Simulation summary

hydroxylated anatase TiO₂ (001) facet with 4.7 singly coordinated OH groups per nm², N atom (in C5H16NSi, which has no bond to the surface; bonded to H, 2 C and Si; donating an H bond to O) of reacted SiMe3(NMe2) (turned into C5H16NSi (with H from the slab, with no bond to the surface)), adsorption density 0.78 nm⁻²
functional: HSE06 ΔSCF on r²SCAN+rVV10 geometries
remark: its lab check passed, but had no case like this; the real surface's full reconstruction is left out; other products may be lower
N 1s core-level binding energy (CLBE, from the surface's pre-adsorption vacuum level, aligned to one measured peak): 406.71 eV

bare AlN(10-10), N atom (in C6H18HfN3; bonded to 2 C and Hf, and to Al of the surface; one of 2 alike) of the adsorbed product of the step Hf(NMe2)4 → Hf(NMe2)3* + NMe2*, coverage 1.08 per nm²
functional: r²SCAN ΔSCF on r²SCAN+rVV10 geometries
remark: its lab check passed, but had no case like this; the product may have lower forms
N 1s core-level binding energy (CLBE, from the surface's pre-adsorption vacuum level, aligned to one measured peak): 403.64 eV
N 1s BE shift from the substrate signal: 2.53 eV
initial-state term of ΔEB(N 1s) relative to the substrate line: 2.08 eV
core-hole screening contribution to the N 1s BE shift relative to the substrate signal: 0.45 eV

amorphous Si₃N₄ (NH₂: 4.3 nm⁻², NH: 4.3 nm⁻²), surface N atom (bonded to H and 2 Si, and to Hf of the adsorbate; donating an H bond to N; 2.1 Å below the adsorbate-free surface's top heavy atom) beside the adsorbed product of the step N-H* + Hf(NMe2)4 → N-Hf(NMe2)3* + HNMe2, adsorption density 0.86 nm⁻²
functional: HSE06 ΔSCF on r²SCAN+rVV10 geometries
remark: its lab check passed, but had no case like this; one small patch, and a learned potential made the glass; the surface is metastable, as it has a lower form; the product may have lower forms
N 1s core-level binding energy (CLBE, from the surface's pre-adsorption vacuum level, aligned to one measured peak): 402.27 eV
N 1s BE shift from the substrate signal: 1.19 eV

TiN(001)/m-HfO₂(010)/TiN(001) stack with 3.7 extra O atoms per nm², N atom (bonded to 5 Ti at 1.98 to 2.35 Å; 2.5 Å from the defect's centre; in the electrode's outer plane) at interstitial N (1.7 Å into the monoclinic HfO2(010) from the electrode's outer plane) in a stack
functional: r²SCAN ΔSCF
remark: atoms' shifts narrowly missed their lab check; one small model of the interface; includes a wider rearrangement of the stack
Fermi-level-referenced N 1s binding energy (calibrated with one measured line): 396.36 eV
N 1s BE shift vs. the mean BE inside the defect-free electrode: -0.80 eV

(111) surface of TiN with a full oxygen overlayer where the next nitrogen layer would lie and hydrogen on every third oxygen atom, N atom (in C6H19N2Si, which has no bond to the surface; bonded to H, 2 C and Si; donating an H bond to O) of reacted SiMe2(NMe2)2 (turned into C6H19N2Si (with H from the slab, with no bond to the surface)), adsorption density 1.08 nm⁻²
functional: r²SCAN ΔSCF on r²SCAN+rVV10 geometries
remark: its lab check passed, but had no case like this; an idealized termination; other products may be lower; the hole is probably overscreened in this small cell; a charge-transfer final state, so the main line may lie higher
N 1s XPS peak position on a Fermi-referenced binding-energy scale calibrated with one measured line: 402.10 eV
N 1s BE shift from the substrate signal: 4.88 eV
core-hole screening contribution to the N 1s BE shift relative to the substrate signal: 2.26 eV

bare Cu(111), N atom (bonded to 2 C and Si, and to Cu of the surface) of intact adsorbed SiMe3(NMe2), coverage 1.14 per nm²
functional: r²SCAN ΔSCF on r²SCAN+rVV10 geometries
remark: its lab check passed, but had no case like this; the hole is probably overscreened in this small cell
N 1s XPS peak position on a Fermi-referenced binding-energy scale calibrated with one measured line: 399.00 eV

amorphous InGaZnO₄ surface at a coverage of 6.9 OH per nm², N atom (in C6H18HfN3; bonded to 2 C and Hf; one of 2 alike) of the adsorbed product of the step O-H* + Hf(NMe2)4 → O-Hf(NMe2)3* + HNMe2, adsorption density 0.86 nm⁻²
functional: r²SCAN ΔSCF on r²SCAN+rVV10 geometries
remark: its lab check passed, but had no case like this; one small patch, and a learned potential made the glass; the surface is metastable, as it has a lower form; the product may have lower forms
N 1s core-level binding energy (CLBE, from the surface's pre-adsorption vacuum level, aligned to one measured peak): 402.35 eV

p(2×2) asymmetric-dimer reconstruction of clean Si(100), N atom (in C4H10N; bonded to 2 C, and to Si of the surface) of reacted SiH3(NEt2) (split into SiH3 (on Si) and C4H10N (on Si)), adsorption density 0.85 nm⁻²
functional: r²SCAN ΔSCF on r²SCAN+rVV10 geometries
remark: its lab check passed, but had no case like this; other products may be lower
N 1s core-level binding energy (CLBE, from the surface's pre-adsorption vacuum level, aligned to one measured peak): 402.97 eV